We ran r2SCAN+rVV10//rev-vdW-DF2 on Zn(N(CH3)2)(C2H5) adsorbed on W(110) (remark: the same calculation in rev-vdW-DF2 missed its lab check; some starts fell apart, so it may be short-lived) and found that its E_ads (negative if bound) is -3.20 eV and its reaction energy to form it from solid zinc and gaseous CH4, NH3 and H2 is 1.86 eV.